Simulation summary

r²SCANh run on O16 Sc1 Ti7 Tl1 [P1, #1] finished: formation energy = -3.22 eV per atom